First-principles data

Hf1 Mo1 N2 (space group P-6m2), neutral v_Mo defect, relative to the pure elements, supercell of 32 atoms by PBE => E_f -0.3 eV
C1 N5 Ti6 (space group P-1), neutral v_Ti defect (next to 2 C and 4 N), relative to the pure elements, supercell of 24 atoms by PET-OMat-S (machine-learned potential) => E_f 4.4 eV
NaYS2 (space group R-3m), neutral Y vacancy, 28-atom cell, from the pure elements by PBEsol => E_f 10.0 eV
sphalerite (ZnS), neutral Zn_i defect, zinc-rich, 32 atoms/cell by PBE => E_f 3.7 eV
InGa3P3As (space group P1), neutral In interstitial, 32-atom cell, from the pure elements by r2SCAN => E_f 4.7 eV
C3 Nb1 Ta1 Ti1 (space group P3m1), neutral Ti_Nb defect, relative to the pure elements, supercell of 24 atoms by optB86b-vdW (remark: doubtful: it includes the strain energy of another functional's geometry) => E_f -0.7 eV
Au2 S3 Sn1 (space group Cc), neutral S_Au defect (site 1 of 2), relative to the pure elements, supercell of 36 atoms by PET-OMat-S (machine-learned potential) => E_f 1.4 eV
Hf1 O4 Ti1 (space group P21), neutral v_O defect (site 4 of 4), relative to the pure elements, supercell of 24 atoms by LDA (remark: doubtful: it includes the strain energy of another functional's geometry) => E_f 6.2 eV
Al4 As3 Ga4 P5 (space group Cm), neutral H_i defect, relative to the pure elements, supercell of 32 atoms by MACE-MPA-0 (machine-learned potential) => E_f 1.2 eV
Ge1 Si2 Sn1 (space group Cm), neutral Si_Sn defect (site 2 of 3), relative to the pure elements, supercell of 36 atoms by PBEsol (remark: doubtful: it includes the strain energy of another functional's geometry) => E_f 0.1 eV
As3 Ga1 In5 Sb3 (space group Pm), neutral As_Sb defect (site 1 of 3), relative to the pure elements, supercell of 24 atoms by PBEsol => E_f -0.3 eV
cubic perovskite KTaO3, neutral v_Ta defect, relative to the pure elements, supercell of 35 atoms by PBEsol => E_f 18.7 eV